We ran DFT (PBE) on Li2LaIn (Fm-3m) and found that its volume is 22.6 Å3/atom.

When an atomically thin sheet of GeCrTe3 is calculated with DFT (PBEsol), the net magnetization is 0.60 Bohr magnetons per atom.